DFT results

We ran r2SCAN on Sc3IrGa5 in Amm2 and found that its electrons per atom (filled shells, Sc 3d) is 1.8, its band centre from the Fermi level (filled shells, Sc 3d) is -1.88 eV, its electrons per atom (filled shells, Ir 5d) is 8.1, its band centre from the Fermi level (filled shells, Ir 5d) is -3.00 eV, its electrons per atom (filled shells, Ga 4s) is 1.0 and its band centre from the Fermi level (filled shells, Ga 4s) is -7.11 eV.
When Ag₃CuS₂ in R3̄m is calculated with r2SCAN+rVV10, the electrons per atom (filled shells, Ag 4d) is 9.8, the band centre from the valence band top (filled shells, Ag 4d) is -3.40 eV, the electrons per atom (filled shells, Cu 3d) is 9.7, the band centre from the valence band top (filled shells, Cu 3d) is -1.40 eV, the electrons per atom (filled shells, S 3p) is 4.9 and the band centre from the valence band top (filled shells, S 3p) is -3.35 eV.
We ran r2SCAN on Ba2PdIn2 in C2/m and found that its electrons per atom (filled shells, Ba 5p) is 6.0, its band centre from the Fermi level (filled shells, Ba 5p) is -14.06 eV, its electrons per atom (filled shells, Pd 4d) is 9.5, its band centre from the Fermi level (filled shells, Pd 4d) is -2.84 eV, its electrons per atom (filled shells, In 5s) is 1.5 and its band centre from the Fermi level (filled shells, In 5s) is -5.16 eV.
When Rb₂UOCl₅ in I4mm is calculated with r2SCAN+U, the electrons per atom (filled shells, Rb 4p) is 6.0, the band centre from the valence band top (filled shells, Rb 4p) is -9.77 eV, the electrons per atom (filled shells, U 6d) is 1.8, the band centre from the valence band top (filled shells, U 6d) is -3.16 eV, the electrons per atom (filled shells, U 5f) is 2.7 and the band centre from the valence band top (filled shells, U 5f) is -1.25 eV.
We ran r2SCAN on CaPd6In in P-6m2 and found that its electrons per atom (filled shells, Pd 4d) is 9.5, its band centre from the Fermi level (filled shells, Pd 4d) is -2.30 eV, its electrons per atom (filled shells, In 5s) is 1.1, its band centre from the Fermi level (filled shells, In 5s) is -6.08 eV, its electrons per atom (filled shells, In 5p) is 2.0 and its band centre from the Fermi level (filled shells, In 5p) is -3.34 eV.
When TlNbOCl4 in Pbca is calculated with r2SCAN+rVV10, the electrons per atom (filled shells, Tl 6s) is 2.0, the band centre from the valence band top (filled shells, Tl 6s) is -2.67 eV, the electrons per atom (filled shells, Tl 6p) is 0.5, the band centre from the valence band top (filled shells, Tl 6p) is -2.21 eV, the electrons per atom (filled shells, Nb 4d) is 2.8 and the band centre from the valence band top (filled shells, Nb 4d) is -3.47 eV.
We ran r2SCAN on Nb₃MoCo₂ in Fmm2 and found that its electrons per atom (filled shells, Nb 4d) is 4.2, its band centre from the Fermi level (filled shells, Nb 4d) is -2.32 eV, its electrons per atom (filled shells, Mo 4d) is 5.3, its band centre from the Fermi level (filled shells, Mo 4d) is -2.28 eV, its electrons per atom (filled shells, Co 3d) is 7.8 and its band centre from the Fermi level (filled shells, Co 3d) is -2.25 eV.
We ran r2SCAN on Pr₂Ni₅B₄ in C2/m and found that its electrons per atom (filled shells, Pr 5d) is 2.3, its band centre from the Fermi level (filled shells, Pr 5d) is -2.85 eV, its electrons per atom (filled shells, Ni 3d) is 8.8, its band centre from the Fermi level (filled shells, Ni 3d) is -2.23 eV, its electrons per atom (filled shells, B 2p) is 2.7 and its band centre from the Fermi level (filled shells, B 2p) is -4.35 eV.
When ZrTi₂Ni₄P₄ in Pm is calculated with r2SCAN, the electrons per atom (filled shells, Zr 4d) is 3.2, the band centre from the Fermi level (filled shells, Zr 4d) is -3.45 eV, the electrons per atom (filled shells, Ti 3d) is 3.0, the band centre from the Fermi level (filled shells, Ti 3d) is -2.57 eV, the electrons per atom (filled shells, Ni 3d) is 8.9 and the band centre from the Fermi level (filled shells, Ni 3d) is -2.65 eV.
When SrIr₄Ga₂Ge₄ in I4̄2m is calculated with r2SCAN, the electrons per atom (filled shells, Ir 5d) is 8.1, the band centre from the valence band top (filled shells, Ir 5d) is -3.09 eV, the electrons per atom (filled shells, Ga 4s) is 1.3, the band centre from the valence band top (filled shells, Ga 4s) is -6.14 eV, the electrons per atom (filled shells, Ga 4p) is 2.0 and the band centre from the valence band top (filled shells, Ga 4p) is -3.51 eV.
When LaCeBr6 in Amm2 is calculated with r2SCAN+rVV10, the electrons per atom (filled shells, Br 4p) is 5.3 and the band centre from the valence band top (filled shells, Br 4p) is -2.93 eV.
We ran r2SCAN on Sr₂AtO₆H in P1 and found that its electrons per atom (filled shells, At 6p) is 1.6, its band centre from the valence band top (filled shells, At 6p) is -4.82 eV, its electrons per atom (filled shells, O 2p) is 5.0, its band centre from the valence band top (filled shells, O 2p) is -1.62 eV, its electrons per atom (filled shells, H 1s) is 0.3 and its band centre from the valence band top (filled shells, H 1s) is -5.80 eV.
We ran r2SCAN on ScNiRh₄Ga₂ in P4/mmm and found that its electrons per atom (filled shells, Ga 4s) is 1.2, its band centre from the Fermi level (filled shells, Ga 4s) is -7.29 eV, its electrons per atom (filled shells, Ga 4p) is 2.2 and its band centre from the Fermi level (filled shells, Ga 4p) is -3.78 eV.
When Ca5Ir2 in C2/c is calculated with r2SCAN, the electrons per atom (filled shells, Ir 5d) is 8.9 and the band centre from the Fermi level (filled shells, Ir 5d) is -1.72 eV.
We ran r2SCAN on Y₆ON₅ in C2/m and found that its electrons per atom (filled shells, Y 4d) is 1.5, its band centre from the Fermi level (filled shells, Y 4d) is -3.69 eV, its electrons per atom (filled shells, O 2p) is 4.9, its band centre from the Fermi level (filled shells, O 2p) is -5.71 eV, its electrons per atom (filled shells, N 2p) is 4.2 and its band centre from the Fermi level (filled shells, N 2p) is -3.50 eV.
When CaIrZnGa in Cmc21 is calculated with r2SCAN, the electrons per atom (filled shells, Ga 4p) is 2.7 and the band centre from the Fermi level (filled shells, Ga 4p) is -3.05 eV.
We ran r2SCAN on YCo₃B₂ in P6/mmm and found that its electrons per atom (filled shells, Y 4d) is 2.2, its band centre from the Fermi level (filled shells, Y 4d) is -2.80 eV, its electrons per atom (filled shells, Co 3d) is 7.8, its band centre from the Fermi level (filled shells, Co 3d) is -2.13 eV, its electrons per atom (filled shells, B 2p) is 2.6 and its band centre from the Fermi level (filled shells, B 2p) is -3.89 eV.
When C₆H₄MoN₆O₈Zn₂ in I4̄2m is calculated with r2SCAN+rVV10, the electrons per atom (filled shells, Zn 3d) is 9.9, the band centre from the valence band top (filled shells, Zn 3d) is -4.36 eV, the electrons per atom (filled shells, Mo 4d) is 3.4, the band centre from the valence band top (filled shells, Mo 4d) is -4.05 eV, the electrons per atom (filled shells, C 2p) is 2.6 and the band centre from the valence band top (filled shells, C 2p) is -4.60 eV.
We ran r2SCAN+rVV10 on C₂₂H₁₄Br₂O₂ in P1̄ and found that its electrons per atom (filled shells, Br 4p) is 5.0 and its band centre from the valence band top (filled shells, Br 4p) is -3.24 eV.
When Hf₂NiSi in P2₁/m is calculated with r2SCAN, the electrons per atom (filled shells, Hf 5d) is 3.1, the band centre from the Fermi level (filled shells, Hf 5d) is -2.10 eV, the electrons per atom (filled shells, Ni 3d) is 8.7, the band centre from the Fermi level (filled shells, Ni 3d) is -2.45 eV, the electrons per atom (filled shells, Si 3p) is 3.2 and the band centre from the Fermi level (filled shells, Si 3p) is -3.14 eV.
We ran r2SCAN+rVV10 on CsRb₂Ca₂Cl₇ in I4/mmm and found that its electrons per atom (filled shells, Cs 5p) is 6.0, its band centre from the valence band top (filled shells, Cs 5p) is -5.97 eV, its electrons per atom (filled shells, Rb 4p) is 6.0, its band centre from the valence band top (filled shells, Rb 4p) is -8.57 eV, its electrons per atom (filled shells, Cl 3p) is 5.8 and its band centre from the valence band top (filled shells, Cl 3p) is -0.97 eV.
When BaScPd in P4/nmm is calculated with r2SCAN, the electrons per atom (filled shells, Ba 5p) is 6.0, the band centre from the Fermi level (filled shells, Ba 5p) is -14.56 eV, the electrons per atom (filled shells, Sc 3d) is 1.8, the band centre from the Fermi level (filled shells, Sc 3d) is -2.06 eV, the electrons per atom (filled shells, Pd 4d) is 9.4 and the band centre from the Fermi level (filled shells, Pd 4d) is -3.69 eV.
When C5H6BrNO4S in P21/c is calculated with r2SCAN+rVV10, the electrons per atom (filled shells, C 2p) is 2.9, the band centre from the valence band top (filled shells, C 2p) is -4.62 eV, the electrons per atom (filled shells, H 1s) is 0.7, the band centre from the valence band top (filled shells, H 1s) is -5.17 eV, the electrons per atom (filled shells, O 2p) is 4.6 and the band centre from the valence band top (filled shells, O 2p) is -3.11 eV.
When Ag₈Zn in I4/mmm is calculated with r2SCAN, the electrons per atom (filled shells, Ag 4d) is 9.9, the band centre from the Fermi level (filled shells, Ag 4d) is -4.87 eV, the electrons per atom (filled shells, Zn 3d) is 10 and the band centre from the Fermi level (filled shells, Zn 3d) is -7.69 eV.